DFT results

DFT (LDA) run on NbTaO5 (space group Pmc21, no. 26) (remark: doubtful: it includes the strain energy of another functional's geometry) finished: formation energy referenced to the Pbam phases of Ta2O5 and Nb2O5 = 1.399 meV atom⁻¹
DFT-PBEsol run on NiHfSi2 (space group Pmn21, no. 31) finished: volume per atom = 13.8 Å^3/atom
DFT (LDA) run on LaCo2Ge (space group R-3m) finished: lowest zone-centre optic mode frequency (negative when imaginary) = 80.28 1/cm
SevenNet-l3i5 (machine-learned potential) run on rock-salt barium sulfide(110) surface, thickness t = 4.4 Å finished: surface energy σ = 0.44 J/m²
r2SCAN+rVV10 run on MoTaS2Se2 (space group P-6m2, no. 187), Bi on the Ta site, 1 of 4 replaced (remark: doubtful: it includes the strain energy of another functional's geometry) finished: substitution energy E_sub = 4.88 eV
DFT (LDA) run on Si4C3Ge (space group P-43m, no. 215), Ga on the Si site, 1 of 32 replaced finished: density of states N(E) averaged over approximately EF ± 0.4 eV = 0.138 states/eV per atom
DFT-PBEsol run on Ti4CN(100) surface (space group Cmmm, no. 65), thickness t = 7.1 Å (remark: doubtful: it includes the strain energy of another functional's geometry) finished: surface energy σ = 2.96 J/m²
DFT-PBE run on rock-salt TiN (space group Fm-3m), (001) surface, 4.2 Å film finished: average distance from each atom to its closest neighbor = 2.068 angstrom, height difference between the highest and lowest nuclei in the film = 2.210 angstrom, shortest interatomic distance = 2.068 angstrom